DFT results

Formula	Space group	Functional	Mass per unit volume [g/cc]	Energy relative to the most stable decomposition products [meV atom⁻¹]	Crystal binding energy relative to isolated atoms [eV per atom]	Electronic density of states at the Fermi level N(EF) [per eV per atom]
hexagonal Zr₆P₂N	P6̄2m, hexagonal	DFT (r2SCAN)	6.61	343	6.02	0.73